Calculated properties

[r2SCAN+rVV10] Si(110) with H termination away from the reaction site, reaction SiHCl3(g) → SiHCl2* + Cl* (dissociative adsorption) at two top atoms that face each other across a trough (bare Si and bare Si), 1.25 nm² simulation cell: Si-Si distance at the transition state (a bond that the reaction forms) = 3.36 Å, Cl-Si distance at the transition state (a bond that the reaction forms) = 2.47 Å, Si-Cl distance at the transition state (a bond that the reaction breaks) = 2.15 Å, lower bound on the transition state's imaginary frequency = 53 cm-1